Calculated properties

Formula & Space group & Method & net magnetization [μB/atom] \\
\hline
Cs4Te3Se & P2/m & r²SCAN+rVV10 & 0.0 \\